Computed values

formula & case & theory & remark & net Bader charge per unit area of the H [e/nm²] \\
\hline
the CsCl-type RuAl(110) / 7.9 H atoms per nm² / CsCl-type RuAl(110) junction & listed from the bottom up, close-packed rows parallel & r2SCAN & an idealized interface & -4.0 \\
C54-TiSi₂(001)/C54-TiSi₂(001) interface containing H at an areal density of 6.8 × 10¹⁴ atoms/cm² & stack given bottom-up, no twist between close-packed rows, shortest axis a, longest axis c & r2SCAN & an idealized interface & -4.3 \\
Cu/Cu via interface, fcc (111) on both sides, with 7.5 H atoms/nm² at the interface & bottom-up layer sequence, 0° between close-packed rows, leads aligned with one another & r2SCAN & an idealized interface & -2.1 \\